Simulation summary

Q: What does HSE give for a Ga dangling bond (backed by three N) with added SH near the interface of SiO2 on the polar faces of GaN (0.7 Å into the GaN from interface 1, the Ga face, (0001), of GaN against SiO2) (remark: one site in one model; a lower structure may be missing; the passivant also bonds to other atoms; a nearby site is lower; a lower state of another sort isn't counted; its depth differs with its charge; this method missed its lab check)?
A: The transition level above valence band of GaN (+2/0) is 1.08 eV.

Task: estimate the r²SCAN result for Si on N's site with added H near the interface of Si3N4 on the polar faces of GaN (3.9 Å into the GaN from interface 1, the Ga face, (0001), of GaN against Si3N4) (remark: one site in one model; includes a wider rearrangement of the stack; its depth differs with its charge; the same calculation in HSE06 missed its lab check).
Answer: transition level above valence band of GaN (+4/+3) 0.80 eV, transition level above valence band of GaN (+3/+2) 1.12 eV, transition level above valence band of GaN (+2/+1) 1.68 eV and transition level above valence band of GaN (+1/0) 1.94 eV